Calculated properties

- amorphous In-Ga-Zn oxide (In:Ga:Zn = 10:1:1), O atom (bonded to 3 In and 1 Zn at 2.03 to 2.37 Å), defect-free, quenched sample 5: HSE06 on r²SCAN geometries (remark: such values missed their lab check; a learned potential made the glass) ¹⁷O quadrupole coupling constant (C_Q) 2.55 MHz